Calculations on KO in P63/mmc with DFT (LDA) yield an electron band mass of 1.13 mₑ.
With DFT (r2SCAN), we obtain for TlGaF6 in R-3 (+1.5% biaxial strain in the (0001) plane) an electron band mass of 0.57 mₑ.
Calculations on InGaN2 in P-3m1 (on the lattice of InAlN2) with hybrid DFT (HSE06) yield an electron band mass of 0.15 mₑ.
Calculations on fcc Ar in #225 (8 GPa) with rMGGAC yield an electron band mass of 0.47 mₑ. As measured, Ar (solid, Fm-3m) at ambient pressure has an electron mass of 0.5 m_e (from Wannier series of Xe impurity, impurity exciton spectra).
Calculations on ordered Al0.5Ga1.5O3 in #146 (+1% (0001) biaxial strain) with GLLB-SC yield an electron band mass of 0.32 mₑ.
With MS-B86bl, we obtain for BaHTeI in #186 an electron band mass of 0.81 mₑ.
Calculations on C12H12S4 in #14 (2 GPa) with rVV10 (remark: doubtful: the cell isn't fully relaxed) yield an electron band mass of 9.27 mₑ.
With DFT (PBEsol), we obtain for BaLaNSe in Pca21 an electron band mass of 0.44 mₑ.
With hybrid DFT (HSE06), we obtain for Cs2AgCuTe2 in #187 an electron band mass of 0.15 mₑ.
With DFT (r2SCAN), we obtain for CaHfN2O8 in #147 (remark: doubtful) an electron band mass of 3.37 mₑ.
Calculations on MgBi2O6 in C2/m with DFT (r2SCAN) yield an electron band mass of 0.20 mₑ.
With DFT (r2SCAN), we obtain for CsK2InBr4 in I4/mmm (at 1 GPa) an electron band mass of 0.48 mₑ.
Calculations on ordered In0.25Al0.75P0.75Sb0.25 in #25 (uniaxial strain ε = -1% along [001]) with DFT (r2SCAN) (remark: doubtful) yield an electron band mass of 0.30 mₑ.
With rVV10, we obtain for C14H12N2O4 in #2 (remark: doubtful) an electron band mass of 3.39 mₑ.
With DFT (r2SCAN), we obtain for CsH5P2O8 in #2 (+3% biaxial strain in (100), no Poisson relaxation) an electron band mass of 0.51 mₑ.
With hybrid DFT (HSE06), we obtain for CsKPdSi2 in #156 (at the lattice parameters of CsRbPdSi2) an electron band mass of 0.36 mₑ.
Calculations on monoclinic FeNbO4 in #13 (+1% (001) biaxial strain) with DFT (r2SCAN) (remark: doubtful) yield an electron band mass of 3.56 mₑ.
With SCC-DFTB+LJ (tight binding), we obtain for C18H12N4 in #2 (1 GPa) (remark: doubtful) an electron band mass of 3.29 mₑ.
Calculations on ordered NaSe0.5S0.5 in #186 (+0.8% (10-10) biaxial strain) with vdW-DF2 yield an electron band mass of 0.36 mₑ.
With hybrid DFT (HSE06), we obtain for Hf6N6TeS2 in P-31m an electron band mass of 0.41 mₑ.
With MS-PBEl, we obtain for LiS in #194 (+4.5% (0001) biaxial strain) an electron band mass of 0.67 mₑ.
Calculations on KBaP in F-43m with hybrid DFT (HSE06) yield an electron band mass of 0.27 mₑ.
With HSE06+D3, we obtain for NO2 in P-1 (at 3 GPa) an electron band mass of 2.13 mₑ.
Calculations on WO3 in #221 with DFT (LDA) (remark: doubtful) yield an electron band mass of 0.23 mₑ. Experiment gives WO3 (P21/c) an electron mass of 0.9 m_e (298 K, approximate value).